We ran r2SCAN+rVV10 with HSE06 band edges on SiO2(001) [P41212] with a V3Sn(100) overlayer (remark: this method failed a lab check: a barrier's change between two metals on one substrate) and found that its electron barrier height is 2.74 eV and its hole barrier height is 4.82 eV.
In the lab, the interface of CuI with CuInS2 shows a valence band offset of 0.1 eV (in size, core-level XPS). When cubic CuI(110) deposited on CuInS2(101) is calculated with r2SCAN+rVV10 with HSE06 band edges, the valence band offset ΔEv (positive if lower in CuInS2) is 0.381 eV and the conduction band offset ΔEc (positive if lower in CuInS2) is 1.75 eV.
When the AlP0.25Sb0.75/Hg0.3125Mg0.6875Se interface grown on AlP0.25Sb0.75(110) is calculated with HSE06 + spin-orbit coupling (remark: this method failed a lab check: barrier for electrons), the conduction band offset ΔEc (positive if lower in AlP0.25Sb0.75) is -0.782 eV.
We ran r2SCAN on the Er/GaP(110) interface and found that its interface energy is -2.22 J/m^2.
When BN on ZrNBr is calculated with r2SCAN+rVV10 with HSE06 band edges (remark: this method failed a lab check: barrier for holes), the valence band offset ΔEv (positive if lower in BN) is -0.320 eV.
When LaSF(001) deposited on MgGeAs2(100) is calculated with r2SCAN+rVV10 with HSE06 band edges, the valence band offset ΔEv (positive if lower in MgGeAs2) is -2.15 eV and the conduction band offset ΔEc (positive if lower in MgGeAs2) is -1.31 eV.
We ran r2SCAN+rVV10 with HSE06 band edges on KNiF3(100) deposited on GaAs(100) and found that its valence band offset ΔEv (positive if lower in GaAs) is -2.73 eV and its conduction band offset ΔEc (positive if lower in GaAs) is 2.21 eV.
When a Re(10-10)/TeO3(11-20) junction is calculated with r2SCAN+rVV10 (remark: this method failed a lab check: work of separation), the work of separation W_sep is 4.86 J/m^2.
We ran r2SCAN with HSE06 band edges on the Pt2Si/SiGe(100) interface and found that its electron barrier height is 0.543 eV and its hole barrier height is 0.492 eV.
When ilmenite-type CaSnO3(0001) deposited on trigonal SiO2(10-10) is calculated with r2SCAN+rVV10 with HSE06 band edges, the valence band offset ΔEv (positive if lower in SiO2) is 0.712 eV and the conduction band offset ΔEc (positive if lower in SiO2) is -2.35 eV.
When a Ta(110)/Cu(111) junction is calculated with r2SCAN+rVV10, the work of separation W_sep is 4.09 J/m^2, the smallest cross-interface atomic separation is 2.50 Å and the contact potential Vc is 0.0270 eV.
When CuAu(101) on top of InTaO4(−111) (wolframite type) is calculated with r2SCAN+rVV10, the equilibrium interfacial distance d0 is 1.79 Å.